Relaxed structures from a DFT study of interstitial Li at the As core of the 30° Shockley partial in GaAs (F-43m)

They can include metastable forms and reference structures, such as a clean host or a free molecule. Learned potentials proposed many of the starting structures, and made any amorphous part.

The defect in the dipole's cell (As288Ga288Li, charge +1), relaxed in r2SCAN:
577
Lattice="21.4436 -19.6645 0.9696 20.3312 19.6645 -0.8532 0 0 16.0337" pbc="T T T"
As 12.496 9.41 -0.36
Ga 28.722 10.22 -0.287
As 17.199 6.134 -0.183
As 24.152 6.12 -0.152
Ga 19.521 6.941 -0.151
Ga 26.457 6.933 -0.206
As 19.49 9.394 -0.163
As 26.426 9.386 -0.21
Ga 14.833 10.216 -0.232
Ga 21.807 10.204 -0.158
As 14.856 12.676 -0.205
Ga 24.115 13.471 -0.151
As 21.915 2.85 -0.072
Ga 17.269 3.684 -0.117
Ga 24.22 3.668 -0.098
As 21.805 12.661 -0.122
Ga 17.188 13.486 -0.132
As 24.135 15.932 -0.077
Ga 22.029 0.398 0.045
As 17.25 15.943 -0.046
Ga 19.579 16.774 -0.019
As 12.984 -0.458 0.148
Ga 15.229 0.415 0.056
Ga 26.862 -2.859 0.237
Ga 12.995 -2.922 0.288
As 29.295 -6.935 0.401
As 31.643 -3.586 0.395
Ga 10.733 -6.317 0.472
Ga 31.624 -6.066 0.495
As 10.765 -3.908 0.482
As 8.392 -7.009 0.595
Ga 6.096 -2.906 0.709
As 6.143 -0.408 0.84
Ga 33.999 -2.808 0.861
Ga 3.853 0.4 1.042
As 41.223 -0.425 1.099
Ga 38.929 0.412 1.161
As 4.183 2.9 1.238
As 34.161 -0.366 1.279
Ga 6.596 3.702 1.285
As 6.637 6.152 1.365
Ga 34.485 3.747 1.506
As 34.523 6.189 1.536
Ga 8.988 6.937 1.562
Ga 11.331 10.257 1.619
As 11.437 2.809 1.693
As 32.188 2.993 1.675
As 13.693 6.133 1.723
Ga 29.907 6.993 1.672
As 29.89 9.434 1.694
As 9.594 -0.629 1.777
Ga 13.757 3.679 1.8
Ga 27.679 3.676 1.85
As 27.621 6.132 1.79
Ga 16.024 6.947 1.806
As 16.002 9.402 1.785
As 22.962 9.388 1.842
Ga 18.328 10.211 1.839
Ga 25.271 10.198 1.803
As 25.263 12.652 1.835
As 18.437 2.857 1.911
As 25.383 2.853 1.91
Ga 20.75 3.67 1.92
As 20.682 6.122 1.862
Ga 22.995 6.934 1.853
As 18.338 12.667 1.875
Ga 20.657 13.48 1.894
As 23.22 -0.421 2.048
As 30.042 -0.41 1.955
Ga 25.521 0.401 2.009
As 20.702 15.937 1.978
Ga 23.018 16.746 1.964
As 16.285 -0.416 2.117
Ga 11.779 0.395 2.081
Ga 18.583 0.408 2.071
As 18.722 -16.788 2.21
Ga 21.025 -15.947 2.178
As 21.044 -3.686 2.19
Ga 16.413 -2.869 2.218
Ga 23.357 -2.871 2.192
As 21.098 -13.496 2.252
Ga 16.492 -12.668 2.313
Ga 23.413 -12.674 2.264
As 16.499 -10.219 2.335
As 23.446 -10.222 2.29
Ga 18.806 -9.403 2.291
Ga 25.772 -9.411 2.332
As 18.788 -6.952 2.274
As 25.767 -6.956 2.306
Ga 21.1 -6.137 2.257
As 14.12 -3.706 2.309
As 28.053 -3.679 2.285
Ga 30.373 -2.822 2.321
Ga 14.157 -6.161 2.353
Ga 28.093 -6.134 2.378
Ga 9.561 -3.021 2.411
Ga 32.168 0.654 2.378
As 30.45 -10.255 2.484
Ga 11.876 -9.446 2.468
As 11.864 -7.004 2.498
As 32.794 -6.933 2.536
Ga 7.232 -6.201 2.611
As 7.249 -3.75 2.663
Ga 7.501 0.418 2.742
Ga 35.136 -6.15 2.758
As 35.19 -3.692 2.843
Ga 37.544 -2.891 2.938
As 2.807 -0.45 3.029
Ga 0.526 0.422 3.041
As 37.788 -0.437 3.147
Ga 35.504 0.366 3.244
As 7.803 2.827 3.263
As 35.612 2.855 3.461
Ga 10.181 3.596 3.616
As 10.167 6.077 3.597
Ga 33.376 6.987 3.561
Ga 31.081 3.845 3.69
As 31.048 6.26 3.68
Ga 12.5 6.936 3.701
As 12.497 9.408 3.65
Ga 28.735 10.222 3.717
As 14.932 2.854 3.848
As 28.84 2.859 3.842
As 17.193 6.126 3.827
Ga 26.465 6.945 3.8
As 19.491 9.392 3.844
As 26.432 9.397 3.797
Ga 14.83 10.222 3.777
As 14.847 12.683 3.807
As 21.919 2.852 3.934
Ga 17.26 3.672 3.895
Ga 24.222 3.668 3.909
As 24.16 6.123 3.854
Ga 19.516 6.937 3.859
Ga 21.808 10.206 3.851
As 21.816 12.664 3.885
Ga 17.178 13.487 3.882
Ga 24.13 13.477 3.859
As 24.183 15.938 3.935
Ga 22.065 0.402 4.043
Ga 28.913 0.378 3.98
As 17.231 15.943 3.975
Ga 19.556 16.772 3.998
As 19.77 -0.418 4.065
As 26.628 -0.424 4.057
Ga 15.065 0.411 4.089
As 22.166 -16.782 4.176
Ga 17.57 -15.961 4.233
Ga 24.473 -15.928 4.241
As 17.579 -3.69 4.218
As 24.532 -3.692 4.22
Ga 19.881 -2.869 4.185
As 12.74 -0.436 4.202
As 17.634 -13.503 4.299
As 24.579 -13.483 4.27
Ga 19.94 -12.678 4.266
Ga 26.917 -12.679 4.335
As 19.961 -10.223 4.292
As 26.95 -10.221 4.35
Ga 22.276 -9.406 4.291
As 15.328 -6.964 4.342
As 22.265 -6.954 4.271
Ga 17.631 -6.142 4.28
Ga 24.586 -6.144 4.295
Ga 12.944 -2.887 4.301
Ga 26.849 -2.867 4.253
As 13.048 -10.242 4.439
Ga 15.346 -9.412 4.352
As 29.299 -6.932 4.409
As 31.66 -3.584 4.4
Ga 29.286 -9.403 4.461
Ga 10.672 -6.148 4.488
Ga 31.63 -6.065 4.501
As 10.641 -3.667 4.502
As 8.383 -6.991 4.601
Ga 6.168 -2.906 4.719
As 6.418 -0.44 4.811
Ga 34.039 -2.846 4.854
Ga 32.254 0.649 4.861
Ga 4.097 0.417 4.96
As 41.143 -0.426 5.135
Ga 38.855 0.415 5.205
As 4.251 2.874 5.212
As 34.378 -0.433 5.275
Ga 6.599 3.688 5.261
As 6.649 6.144 5.365
Ga 34.506 3.752 5.485
As 34.531 6.192 5.545
As 32.225 2.974 5.638
Ga 8.991 6.937 5.56
Ga 11.331 10.26 5.626
As 11.39 2.787 5.716
As 13.68 6.116 5.735
Ga 29.901 7.004 5.709
As 29.887 9.442 5.713
Ga 13.73 3.654 5.816
Ga 27.67 3.681 5.828
As 27.616 6.137 5.798
Ga 16.014 6.937 5.815
As 15.999 9.395 5.791
Ga 18.327 10.206 5.845
Ga 25.27 10.191 5.814
As 30.243 -0.352 5.949
As 18.442 2.857 5.917
As 25.375 2.853 5.92
Ga 20.753 3.669 5.927
As 20.683 6.121 5.869
Ga 22.996 6.931 5.858
As 22.96 9.384 5.85
As 25.258 12.642 5.85
As 18.342 12.663 5.879
Ga 20.661 13.482 5.897
Ga 18.599 0.408 6.042
Ga 25.484 0.4 6.048
As 20.715 15.94 5.975
Ga 23.029 16.774 5.952
As 16.306 -0.421 6.062
As 23.194 -0.424 6.076
As 18.707 -16.786 6.223
Ga 21.017 -15.95 6.195
As 21.041 -3.687 6.205
Ga 16.413 -2.873 6.21
Ga 23.352 -2.874 6.204
As 21.095 -13.496 6.262
Ga 16.498 -12.665 6.319
Ga 23.411 -12.668 6.277
As 16.501 -10.216 6.348
As 23.448 -10.216 6.298
Ga 18.807 -9.402 6.303
Ga 25.775 -9.403 6.343
As 18.786 -6.951 6.288
As 25.776 -6.947 6.314
Ga 14.161 -6.163 6.346
Ga 21.098 -6.138 6.27
As 14.121 -3.71 6.286
As 28.076 -3.66 6.289
Ga 30.402 -2.784 6.319
Ga 11.631 0.385 6.272
Ga 11.875 -9.447 6.441
As 11.865 -7.005 6.437
Ga 28.105 -6.12 6.385
As 30.452 -10.255 6.49
As 32.79 -6.931 6.547
Ga 7.227 -6.218 6.632
Ga 9.525 -3.012 6.625
As 7.226 -3.775 6.711
Ga 35.131 -6.147 6.778
As 35.174 -3.689 6.879
As 2.865 -0.42 6.92
Ga 7.358 0.436 6.941
Ga 37.523 -2.879 6.959
Ga 0.575 0.423 6.993
As 37.701 -0.419 7.204
As 9.52 -0.616 7.252
Ga 35.405 0.444 7.335
As 7.761 2.855 7.282
As 35.595 2.901 7.482
Ga 10.153 3.611 7.631
As 10.158 6.087 7.605
Ga 33.368 6.993 7.567
Ga 31.083 3.727 7.675
As 31.067 6.18 7.677
Ga 12.494 6.939 7.709
As 12.496 9.41 7.657
Ga 28.722 10.22 7.73
As 28.812 2.883 7.84
As 17.198 6.133 7.834
Ga 26.457 6.932 7.812
As 26.426 9.385 7.808
Ga 14.832 10.217 7.784
As 14.856 12.676 7.812
Ga 29 0.439 7.913
As 21.915 2.849 7.945
As 14.952 2.853 7.852
Ga 17.266 3.683 7.899
Ga 24.22 3.667 7.919
As 24.151 6.12 7.865
Ga 19.52 6.94 7.866
As 19.49 9.393 7.854
Ga 21.806 10.203 7.859
As 21.805 12.659 7.894
Ga 17.187 13.486 7.885
Ga 24.114 13.47 7.866
As 24.138 15.927 7.939
As 26.701 -0.411 8.034
As 17.249 15.942 7.971
Ga 19.578 16.775 7.997
As 19.726 -0.417 8.082
Ga 15.22 0.415 8.07
Ga 22.028 0.398 8.062
As 22.187 -16.782 8.173
Ga 17.57 -15.956 8.248
Ga 24.51 -15.947 8.185
As 17.562 -3.686 8.228
As 24.542 -3.685 8.226
Ga 19.867 -2.867 8.195
As 12.973 -0.456 8.158
As 17.633 -13.5 8.311
As 24.585 -13.495 8.268
Ga 19.941 -12.677 8.275
Ga 26.919 -12.687 8.331
As 19.965 -10.223 8.301
Ga 22.28 -9.405 8.299
As 22.271 -6.952 8.279
Ga 17.618 -6.139 8.29
Ga 24.592 -6.138 8.301
Ga 12.99 -2.918 8.304
Ga 26.862 -2.858 8.254
As 13.026 -10.222 8.446
As 26.951 -10.226 8.356
Ga 15.334 -9.411 8.361
As 15.312 -6.959 8.352
As 29.295 -6.934 8.418
As 31.643 -3.585 8.412
Ga 29.285 -9.406 8.467
Ga 10.73 -6.309 8.486
Ga 31.624 -6.065 8.512
As 10.76 -3.898 8.492
As 8.392 -7.009 8.611
Ga 6.1 -2.905 8.731
Ga 33.999 -2.808 8.879
As 6.14 -0.428 8.867
Ga 3.905 0.443 8.978
As 41.219 -0.425 9.114
Ga 38.927 0.412 9.177
As 4.223 2.885 9.215
As 34.161 -0.366 9.297
Ga 6.583 3.698 9.273
As 6.638 6.151 9.381
Ga 34.484 3.747 9.523
As 34.523 6.189 9.553
Ga 8.985 6.938 9.571
Ga 11.331 10.258 9.634
As 11.433 2.812 9.697
As 32.187 2.994 9.692
As 13.693 6.133 9.738
Ga 29.907 6.993 9.689
As 29.89 9.433 9.71
As 9.59 -0.624 9.776
Ga 13.751 3.679 9.814
As 27.621 6.132 9.807
Ga 16.023 6.948 9.823
As 16.003 9.403 9.802
Ga 25.271 10.197 9.821
As 18.435 2.857 9.927
As 25.382 2.853 9.927
Ga 20.749 3.67 9.937
Ga 27.679 3.675 9.867
As 20.681 6.122 9.879
Ga 22.994 6.933 9.87
As 22.962 9.387 9.859
Ga 18.329 10.212 9.855
As 18.339 12.668 9.892
As 25.263 12.65 9.851
Ga 20.658 13.483 9.909
As 30.042 -0.41 9.972
Ga 25.521 0.401 10.026
As 20.706 15.94 9.993
Ga 23.022 16.758 9.972
As 16.282 -0.416 10.129
As 23.22 -0.421 10.065
Ga 11.772 0.399 10.089
Ga 18.581 0.408 10.086
As 18.722 -16.789 10.225
Ga 21.028 -15.952 10.187
As 21.044 -3.685 10.207
Ga 16.412 -2.868 10.233
Ga 23.357 -2.871 10.209
As 21.1 -13.499 10.267
Ga 16.492 -12.667 10.329
Ga 23.417 -12.676 10.274
As 23.447 -10.223 10.306
Ga 18.806 -9.403 10.307
Ga 25.772 -9.409 10.347
As 18.788 -6.952 10.291
As 25.767 -6.955 10.323
Ga 21.1 -6.137 10.274
As 14.119 -3.705 10.323
As 28.053 -3.679 10.302
Ga 30.373 -2.821 10.338
As 16.499 -10.218 10.352
Ga 14.156 -6.16 10.369
Ga 28.093 -6.133 10.395
Ga 9.559 -3.013 10.422
Ga 32.168 0.654 10.395
As 30.451 -10.254 10.5
Ga 11.875 -9.445 10.483
As 11.863 -7.001 10.511
As 32.794 -6.932 10.552
Ga 7.234 -6.207 10.63
As 7.253 -3.76 10.679
Ga 7.504 0.414 10.743
Ga 35.136 -6.149 10.774
As 35.19 -3.692 10.86
Ga 37.544 -2.89 10.954
As 2.818 -0.433 10.975
Ga 0.534 0.42 11.051
As 37.789 -0.437 11.165
Ga 35.505 0.366 11.262
As 7.807 2.828 11.256
As 35.612 2.855 11.477
Ga 10.18 3.597 11.62
As 10.168 6.078 11.608
Ga 33.376 6.988 11.578
Ga 31.082 3.845 11.707
As 31.048 6.26 11.696
Ga 12.5 6.937 11.716
As 12.497 9.409 11.666
Ga 28.736 10.219 11.735
As 17.193 6.126 11.843
Ga 26.465 6.944 11.817
As 26.432 9.397 11.814
Ga 14.83 10.222 11.794
As 14.848 12.684 11.824
As 14.931 2.855 11.862
As 28.84 2.859 11.859
Ga 17.259 3.673 11.912
Ga 24.221 3.668 11.926
As 24.16 6.122 11.871
Ga 19.516 6.938 11.876
As 19.491 9.393 11.861
Ga 21.809 10.207 11.868
As 21.816 12.665 11.901
Ga 17.18 13.488 11.899
Ga 24.129 13.48 11.873
As 24.181 15.944 11.946
Ga 28.913 0.378 11.997
As 21.919 2.852 11.951
As 17.232 15.944 11.992
Ga 19.558 16.772 12.011
As 19.769 -0.418 12.081
As 26.628 -0.424 12.074
Ga 15.068 0.411 12.102
Ga 22.064 0.401 12.059
As 22.166 -16.783 12.189
Ga 17.57 -15.961 12.247
Ga 24.473 -15.929 12.152
As 17.579 -3.69 12.234
As 24.532 -3.692 12.237
Ga 19.881 -2.869 12.202
As 12.742 -0.438 12.208
As 17.634 -13.503 12.315
As 24.58 -13.486 12.284
Ga 19.94 -12.678 12.278
Ga 26.916 -12.676 12.34
As 19.961 -10.223 12.308
Ga 22.276 -9.407 12.305
As 22.265 -6.954 12.288
Ga 17.631 -6.142 12.297
Ga 24.585 -6.144 12.311
Ga 12.947 -2.888 12.317
Ga 26.849 -2.867 12.27
As 26.95 -10.218 12.366
Ga 15.346 -9.412 12.368
As 15.327 -6.964 12.358
As 29.299 -6.932 12.426
As 31.66 -3.583 12.417
As 13.048 -10.242 12.455
Ga 29.286 -9.403 12.476
Ga 10.674 -6.15 12.502
Ga 31.63 -6.065 12.518
As 10.643 -3.669 12.511
As 8.385 -6.995 12.619
Ga 6.17 -2.915 12.729
As 6.418 -0.441 12.816
Ga 34.04 -2.845 12.871
Ga 4.072 0.403 12.913
Ga 32.254 0.648 12.879
As 41.151 -0.425 13.148
Ga 38.86 0.415 13.221
As 4.232 2.898 13.19
Ga 6.616 3.705 13.235
As 34.379 -0.432 13.292
As 6.649 6.154 13.378
Ga 34.507 3.752 13.502
As 34.531 6.192 13.561
Ga 8.995 6.939 13.57
Ga 11.332 10.26 13.642
As 11.391 2.788 13.729
As 32.226 2.974 13.655
Ga 29.901 7.003 13.727
As 29.888 9.44 13.731
Ga 13.735 3.655 13.833
Ga 27.67 3.68 13.845
As 13.681 6.117 13.751
As 27.616 6.136 13.815
Ga 16.016 6.938 13.831
As 16 9.396 13.808
Ga 25.27 10.192 13.83
As 18.442 2.857 13.933
As 25.375 2.853 13.936
Ga 20.754 3.67 13.944
As 20.684 6.122 13.885
Ga 22.996 6.932 13.875
As 22.961 9.385 13.867
Ga 18.328 10.208 13.862
As 25.257 12.645 13.865
As 18.344 12.665 13.896
Ga 20.663 13.484 13.913
As 30.243 -0.353 13.966
As 20.716 15.945 13.991
Ga 23.032 16.776 13.966
As 16.307 -0.421 14.077
As 23.194 -0.424 14.092
Ga 18.599 0.408 14.058
Ga 25.484 0.4 14.065
As 18.707 -16.786 14.238
Ga 21.014 -15.945 14.202
As 21.041 -3.687 14.222
Ga 16.415 -2.873 14.227
Ga 23.352 -2.873 14.221
As 21.093 -13.494 14.277
Ga 16.498 -12.665 14.335
Ga 23.408 -12.667 14.284
As 23.447 -10.216 14.313
Ga 18.807 -9.402 14.319
As 18.786 -6.951 14.305
As 25.776 -6.947 14.331
Ga 21.098 -6.138 14.286
As 14.123 -3.711 14.302
As 28.076 -3.66 14.306
Ga 30.402 -2.784 14.336
Ga 11.666 0.393 14.284
As 16.501 -10.216 14.365
Ga 25.775 -9.403 14.358
Ga 14.162 -6.165 14.363
Ga 28.105 -6.12 14.401
As 30.453 -10.254 14.507
Ga 11.875 -9.448 14.458
As 11.866 -7.006 14.453
As 32.791 -6.931 14.563
Ga 7.228 -6.221 14.649
Ga 9.534 -3.043 14.639
As 7.226 -3.775 14.726
Ga 35.131 -6.147 14.794
As 35.175 -3.688 14.896
As 2.876 -0.406 14.937
Ga 7.462 0.368 14.925
Ga 37.524 -2.878 14.976
Ga 0.574 0.423 15.009
As 37.704 -0.418 15.22
As 9.582 -0.651 15.29
Li 5.282 1.81 15.26
As 7.77 2.846 15.28
Ga 35.407 0.444 15.352
As 35.596 2.901 15.498
As 10.155 6.091 15.623
Ga 33.369 6.992 15.584
Ga 10.194 3.621 15.661
Ga 31.084 3.727 15.692
As 31.068 6.179 15.694
Ga 12.498 6.938 15.726
Ga 29 0.439 15.93
As 14.954 2.853 15.87
As 28.813 2.883 15.856
As 19.727 -0.417 16.099
As 26.7 -0.411 16.05
As 22.17 -16.781 16.188
Ga 24.472 -15.919 16.203
As 17.563 -3.686 16.246
As 24.542 -3.685 16.243
Ga 19.868 -2.867 16.212
Ga 17.571 -15.956 16.265
As 17.633 -13.5 16.328
As 24.583 -13.48 16.285
Ga 19.939 -12.676 16.292
Ga 26.921 -12.686 16.348
As 19.965 -10.222 16.318
Ga 22.28 -9.405 16.316
As 22.271 -6.952 16.296
Ga 17.618 -6.139 16.307
Ga 24.592 -6.138 16.318
As 26.951 -10.226 16.373
Ga 15.335 -9.412 16.378
As 15.312 -6.96 16.37
As 13.027 -10.222 16.464
Ga 29.286 -9.407 16.484
